DFT results

CsRbIn2Br3F3 (space group R3m) by PBEsol0 → calculated Eg 3.88 eV
SnGeO4 (space group Cmmm), (100) surface, 12.9 Å film by HSE06@PBE → calculated Eg 2.34 eV
HfZrO4 (space group Pc) by HSE06@PBE → calculated Eg 5.95 eV
K4TaNb3S12 (space group R3m) by MS2 → calculated Eg 0.64 eV